Calculated properties

Pt (Fm-3m), Re migration by the vacancy mechanism, path: the lowest for long-range travel, on Pt's site, paired with a vacancy of Pt / PBEsol (remark: this method missed its lab check) / minimum eigenvalue of ΔPij = Pij(saddle) − ⟨Pij(ground state)⟩, averaged over orientations, P being the elastic dipole tensor (positive for expansion): -0.1 eV / middle principal value of the elastic dipole difference between the transition state and the orientational average of the ground state, positive for expansion: 6.1 eV / max. principal value of the migration dipole tensor, transition state minus orientational average of the ground state (> 0 for expansion): 15.0 eV